{"compound": "Li3Bi2ScS6", "space_group": "C2/m", "method": "r2SCAN", "volume [Å³/atom]": 20}
{"compound": "SrPd2Ge2", "space_group": "P4/nmm", "method": "r2SCAN", "states at the Fermi level per eV per atom of its element (Sr 4d)": 0.41, "states at the Fermi level per eV per atom of its element (Pd 4d)": 0.28, "states at the Fermi level per eV per atom of its element (Ge 4s)": 0.050, "states at the Fermi level per eV per atom of its element (Ge 4p)": 0.53}